At the r2SCAN+rVV10 level, P [P3̄m1, trigonal] shows a frequency of the highest phonon mode of 545 cm⁻¹, a first moment of the normalized phonon density of states of 287 cm⁻¹, an equivalent Debye temperature for the first phonon frequency moment of 550 K, a max. phononic bandgap width of 141 cm⁻¹, an E_ZPE of 53.4 meV/atom and a specific heat at constant volume at 298 K of 0.670 J g⁻¹ K⁻¹. Measurements on P (red) find a Debye temperature of 800 K (298 K).
According to DFT (r2SCAN), V₂GdK₃O₈ [P2₁/m, monoclinic] has a frequency of the highest phonon mode of 939 cm⁻¹, an ωLO,max at Γ of 939 cm⁻¹, a first moment of the normalized phonon density of states of 327 cm⁻¹, an equivalent Debye temperature for the first phonon frequency moment of 627 K, a max. phononic bandgap width of 331 cm⁻¹ and an E_ZPE of 60.8 meV/atom.